DFT results

Compound, Space group, Method, Formation energy [eV/atom]
Cr2MnAuN, Pmm2, r²SCAN, -0.47